First-principles data

Crystal	Space group	System	Theory	Remark	Result
amorphous InGaZnO4 generated with a cooling rate of 270 K/ps	-	10 O atoms (those within 4 Å of the defect) at an O vacancy (charge +2; the missing O was bonded to 1 In and 2 Ga; nearest metals Ga at 1.6 Å, Ga at 2.1 Å, In at 2.3 Å, In at 3.3 Å and Zn at 3.6 Å)	r2SCAN	not checked against measurements; a learned potential made the glass; includes a lasting rearrangement of the glass; without the cell's charged background, about 0.2 eV higher per unit of positive charge	mean initial-state ΔEB(O 1s) relative to the same atoms with no defect 0.29 eV
α-quartz silicon dioxide	P3221, No. 154	P_{O} center	DD-RSH-CAM	this method missed its lab check on levels	ZPL for capture of a valence-band hole (initial charge state -1) 7.05 eV; Franck-Condon shift dFC for capture of a hole by a center of charge -1 1.05 eV; ⟨ħω⟩ (h⁺ capture, initial q = -1) 94 meV; lower bound on the HR factor for hole capture at charge -1 11.1; classical activation barrier to radiationless hole capture at a centre of charge -1 8.62 eV; vertical emission energy for radiative hole capture by the -1 state 6.00 eV